formula & space group & system & functional & mean Co 2p3/2 core-level binding energy from core-hole calculations [eV] & range of Co 2p3/2 core-level binding energies across sites [eV] \\
\hline
LaCoGe2 & Cmcm & element: Co & r2SCAN, with a core hole & 777.76 & 0.00 \\